Simulation summary

We ran WC on Cu5Al4 (space group I4/mmm) (remark: doubtful: it includes the strain energy of another functional's geometry) and found that its E_f is -0.14 eV per atom.

We ran r²SCAN0 on tetragonal BeGeNa2O4 (space group I-4, No. 82) and found that its volume is 10.9 Å³ per atom.

When monoclinic GaPW (space group C2, No. 5) is calculated with r2SCAN meta-GGA, the lattice constant a is 4.563 Å, the length of lattice vector b is 8.869 Å, the c is 6.429 Å, the D_calc is 10.91 g/cm^3, the mean nearest-neighbour (NN) spacing is 2.485 Å and the conventional-cell β is 92.88 °.

We ran HSE06+D3(BJ) on triclinic C12H11Cl3CoN6 (space group P-1, No. 2) (0.5 GPa) and found that its maximum site-projected spin moment is 2.628 μ_B.

We ran HSE06 hybrid DFT on trigonal Fe2N (diiron nitride) (space group P-3m1, No. 164) and found that its theoretical electronic band gap is 0.00 eV.

When tetragonal Li2SiTe4Zn (space group I-42m, No. 121) is calculated with HSE06 hybrid DFT, the theoretical min. direct gap is 1.798 eV.

When cubic Fe3N4Ni (space group P-43m, No. 215) is calculated with HSE06 hybrid DFT (remark: doubtful: it includes the strain energy of another functional's geometry), the E_f is 0.54 eV per atom.

We ran PET-MAD-S 1.6 (machine-learned potential) on monoclinic Mo4NbW2 (space group C2/m, No. 12) and found that its lowest q = 0 optical phonon frequency ν_opt (minus sign if imaginary) is 93.82 1/cm.

When tetragonal Be4CdS2Se3 (space group I-4m2, No. 119) is calculated with HSE06 hybrid DFT, the volume is 17.8 Å³ per atom.

We ran SG4 on RbY2TlSe4 (space group P-6m2) (+1% biaxial strain in the (11-20) plane) and found that its directional harmonic mean hole mass ⟨1/m_h*⟩⁻¹ is 0.582 mₑ, its energy difference ΔE with respect to the unstrained lattice is 1.340 meV atom⁻¹ and its ⟨σ_∥⟩ (tension positive) is 0.783 GPa.

When cubic AlF6La (space group Fm-3m, No. 225) (+2% strain along the [110] axis, no transverse cell relaxation) is calculated with DFT-LDA, the theoretical min. direct gap is 6.266 eV.

When monoclinic InBi (indium bismuthide) (space group P2/m, No. 10) (P2/m ordered phase, 42% dissimilar pairs) is calculated with SevenNet-l3i5 (machine-learned potential) (remark: doubtful: it relaxed to a cell whose proportions differ from the given one's by over 8%), the E_f is 0.04 eV per atom.

We ran PBEsol+D3(BJ) on tetragonal BeSe5Zn4 (space group I-4, No. 82) and found that its volume is 20.5 Å³ per atom.

When monoclinic Ga4Sb2SnTe (space group Cm, No. 8) is calculated with DFT-LDA, the electronic DOS in a window of about ±0.4 eV centered on the Fermi energy is 0.105 states/eV per atom.

We ran BEEF-vdW on hexagonal AlCu2GaO4 (space group P-6m2, No. 187) and found that its volume is 11.0 Å³ per atom.

We ran v2-sregTM on MgHgZn3Te5 (space group Imm2) and found that its directional harmonic mean hole mass ⟨1/m_h*⟩⁻¹ is 0.250 mₑ.